r2SCAN run on cubic V₆RhNi (space group Pm-3) finished: enthalpy of formation = -0.3 eV per atom
BEEF-vdW run on hexagonal Sc₃RhNi₂Sn₃ (space group P-62m) finished: computed energy band gap = 0.0 eV
TM run on tetragonal SrMgPdSi₂ (space group I-4m2), neutral V_Pd, 25 atoms per supercell finished: DOS near E_F (about ±0.4 eV) = 0.336 states/eV per atom
PET-OMAD-S (machine-learned potential) run on orthorhombic Ga₃BP₄ (space group Pmm2) finished: G_H = 56.76 GPa, VRH-averaged elastic modulus E = 141.4 GPa, isotropic Poisson ratio (VRH) = 0.246, empirically predicted hardness H_V = 8.571 GPa, longitudinal sound velocity v_l (polycrystalline) = 6.442 km/s, speed of sound (shear waves, polycrystal) = 3.741 km/s
r2SCAN run on tetragonal SrAl₃Si (space group I4mm) finished: lattice parameter a = 4.485 Å, c = 10.56 Å
HSE06 run on tetragonal InGaSb₂ (space group I-42d), (110) surface plane, 11.2 Å thick layer finished: CBM depth below vacuum = 3.8 eV
HSE06 run on LaPd4Ga (space group Cmmm) finished: DOS near E_F (about ±0.4 eV) = 0.280 states/eV per atom, G_H = 42.93 GPa, VRH-averaged elastic modulus E = 115.7 GPa, isotropic Poisson ratio (VRH) = 0.347
HSE06 run on rhombohedral PtNiO₂ (space group R-3m), (11-20) surface plane, 5.7 Å thick layer (remark: not the ground state; doubtful: it includes the strain energy of another functional's geometry) finished: surface energy σ = 1.0 J/m2
TM run on GaGe2Bi (space group I-42d) finished: DOS near E_F (about ±0.2 eV) = 0.099 states/eV per atom
PBEsol run on rhombohedral V₃Ru₄Zn (space group R-3m) finished: cell volume per atom = 13 Å3/atom
r2SCAN run on RhPt₂Al₃, (110)-oriented film, slab thickness of about 8 Å finished: work function = 5.0 eV
HSE06 run on Pt8Sn (space group I4/mmm), (001) surface, 4.0 Å film (remark: doubtful: it includes the strain energy of another functional's geometry) finished: surface energy σ = 1.9 J/m2